Task: estimate the DFT-HSE06 result for Zr2N2O [I4/mmm] (-0.8% biaxial strain in the (001) plane).
Answer: theoretical minimum direct energy gap 3.128 eV

Q: What does DD-RSH-CAM give for Sc$_5$Y$_3$N$_8$ [#99]?
A: The theoretical minimum direct energy gap is 1.103 eV.

Q: What does MN12-SX give for Cs2PbI4 [C2/m]?
A: The theoretical minimum direct energy gap is 3.419 eV.

Task: estimate the DFT-HSE06 result for BeCd2ZnSe4 [R3m].
Answer: theoretical minimum direct energy gap 1.860 eV

Q: What does DFT-HSE06 give for 2H-AgAlO$_2$ (shear strain of +3.38% between the [11$\bar{2}$0] and [0001] directions)?
A: The theoretical minimum direct energy gap is 4.143 eV.

Q: What does DFT-r2SCAN give for LiYSe$_2$ [#123]?
A: The theoretical minimum direct energy gap is 0.615 eV.

Task: estimate the DFT-PBEsol result for Ga$_5$PAsSb$_3$ [#44] (remark: doubtful: the gap is so narrow that the bands may be crossed or inverted).
Answer: theoretical minimum direct energy gap 0.092 eV

Q: What does DFT-PBEsol give for CsSbS$_2$ [#160]?
A: The theoretical minimum direct energy gap is 1.090 eV.

Task: estimate the MGGAC result for InSbF$_6$ [#12] (shear strain of +1.5% between the [100] and [010] directions) (remark: doubtful: the cells may differ in a second way, such as a distortion that only some of them made, so their differences needn't come from the stated change).
Answer: theoretical minimum direct energy gap 4.103 eV

Q: What does DFT-HSE06 give for Li$_2$HgSnSeTe$_3$ [#8] (+1.6% uniaxial strain parallel to [010])?
A: The theoretical minimum direct energy gap is 1.186 eV, the strain-induced change in total energy is 1.079 meV/atom and the uniaxial stress σ (positive in tension) is 0.693 GPa.

Measurements on In0.5Al0.5N (alloy, wurtzite, P63mc) find an optical gap of 2.56 eV (film, sputtered on sapphire, degenerate n-type 10^20-10^21 cm-3, Burstein-Moss shifted).
Task: estimate the DFT-r2SCAN result for ordered In$_{0.5}$Al$_{0.5}$N [#31] ([010] axis strained by +1.6%, remaining dimensions unchanged).
Answer: theoretical minimum direct energy gap 1.383 eV

Q: What does HSE12 give for ScAl$_3$O$_6$ [#187]?
A: The theoretical minimum direct energy gap is 5.511 eV.

Q: What does DFT-PBEsol give for ordered Cs$_{0.4}$Li$_{0.6}$I [#12]?
A: The theoretical minimum direct energy gap is 3.838 eV.

In the lab, Al2Te3 (wurtzite, P63mc) shows an optical gap of 2.2 eV (300 K).
Task: estimate the DFT-HSE06 result for Al$_2$Te$_3$ [#109].
Answer: theoretical minimum direct energy gap 2.625 eV

Q: What does r2SCAN0 give for CuHg$_2$GaTe$_4$ [#121]?
A: The theoretical minimum direct energy gap is 1.288 eV.

Task: estimate the DFT-PBEsol result for SnCuLaS3 [No. 40] (in the unit cell of YCuSnS3) (remark: doubtful: a control may not isolate what it is meant to, or may not be quite as described).
Answer: theoretical minimum direct energy gap 1.410 eV

Q: What does SCAN0 give for GaSb2BP4 [Pm]?
A: The theoretical minimum direct energy gap is 2.269 eV.

Q: What does AM05 give for CdZn$_3$Si$_2$O$_8$ [#166]?
A: The theoretical minimum direct energy gap is 2.071 eV.

Task: estimate the DD-RSH-CAM result for NaAgF2 [P21/m] (-1% uniaxial strain along [100]).
Answer: theoretical minimum direct energy gap 6.093 eV

As measured, CdSnP2 (chalcopyrite, I-42d) has a band gap of 1.16 eV (300 K, direct, undoped).
Q: What does B1WC give for CdSnP$_2$ [#122] (lattice parameters set to CdGeP$_2$ values)?
A: The theoretical minimum direct energy gap is 1.708 eV.

Task: estimate the r2SCAN+SOC result for MgHgZn$_2$Se$_4$ [#115] (ε$_{biax}$ = -4.5% in the (001) plane).
Answer: theoretical minimum direct energy gap 1.057 eV

Task: estimate the rVV10 result for TeAsI [P3m1].
Answer: theoretical minimum direct energy gap 0.963 eV

Q: What does evGW0@PBEsol give for BaPdF$_6$ [#225]?
A: The theoretical minimum direct energy gap is 6.831 eV.

Task: estimate the DFT-HSE06 result for Be$_3$ZnSe$_4$ [#215] (external pressure of 4 GPa).
Answer: theoretical minimum direct energy gap 3.491 eV